Within PBE, CrFeB₂ (I4₁md, no. 109) is found to have an E_form of -0.4 eV per atom.

RbYCdN₂ (P-4m2, no. 115) was studied in LDA, where its E_form equals -0.6 eV per atom.

Within PBE, Pb₃MgSe₄ (R-3m, no. 166) is found to have an E_form of -0.7 eV per atom.

B1 indium nitride was studied in AM05, where its E_form equals 0.2 eV per atom. In the lab, InN (P63mc) shows a formation enthalpy of -4.2 kcal/mol (298 K).

Ba₂PbHfO₆ (P4/mmm, no. 123) was studied in PBE, where its E_form equals -2.5 eV per atom.

Within PET-MAD-S 1.6+D3(BJ) (machine-learned potential), Li₄AgF₅ (C2/m, no. 12) is found to have an E_form of -2.8 eV per atom.

Within PBE+U, LiMn3O2F6 (P21/c) is found to have an E_form of -2.7 eV per atom.

Within PBE+D3(BJ), NbReS₂Se₂ (R3m, no. 160) is found to have an E_form of -0.7 eV per atom.

A sheet of VSSe was studied in PBEsol (remark: doubtful: it includes the strain energy of another functional's geometry), where its E_form equals -0.8 eV per atom.

Within PET-MAD-S 1.6 (machine-learned potential), SbGa₃N₄ (Pm, no. 6) is found to have an E_form of -0.1 eV per atom.

Within PBEsol, CuBiS2 (Pnma) is found to have an E_form of -0.3 eV per atom. As measured, CuBiS2 (Pnma) has a formation enthalpy of -138.2 kJ/mol (298 K, EMF).

Within rSCAN, BC₂N (P222₁, no. 17) (remark: doubtful: it includes the strain energy of another functional's geometry) is found to have an E_form of -0.2 eV per atom.

Within optB88-vdW, InGaSe2Te (R3m) (remark: doubtful: it includes the strain energy of another functional's geometry) is found to have an E_form of -0.4 eV per atom.

Re2Ag (Cmmm) was studied in r²SCAN, where its E_form equals 0.7 eV per atom.

Within PBEsol, Cu₂NCl (C2, no. 5) is found to have an E_form of 0.2 eV per atom.

LuCo4B4 (P42/nmc) was studied in PBE, where its E_form equals -0.5 eV per atom.

PbMn₂GeO₆ (P4mm, no. 99) was studied in PBEsol (remark: doubtful: it includes the strain energy of another functional's geometry), where its E_form equals -1.4 eV per atom.

Ni₃Al₄ (C2/m, no. 12) was studied in LDA (remark: doubtful: it includes the strain energy of another functional's geometry), where its E_form equals -0.4 eV per atom.

chalcopyrite silver indium selenide was studied in PET-OMat-S (machine-learned potential), where its E_form equals -0.4 eV per atom. Experimentally, it has a formation enthalpy of -241.8 kJ/mol, or -0.6265 eV/atom.

Within AM05, BiRuAl₂O₆ (R3, no. 146) is found to have an E_form of -1.8 eV per atom.

Within PBE, LuNbO4 (P-4m2) (remark: doubtful: it includes the strain energy of another functional's geometry) is found to have an E_form of -2.9 eV per atom.

InAl₂AsBi₂ (Cm, no. 8) was studied in PBEsol (remark: doubtful: it includes the strain energy of another functional's geometry), where its E_form equals 0.0 eV per atom.

A sheet of WReS3Se was studied in r²SCAN (remark: doubtful: it includes the strain energy of another functional's geometry), where its E_form equals -0.6 eV per atom.

CuNi2Sn (Fm-3m) was studied in PBEsol, where its E_form equals -0.2 eV per atom.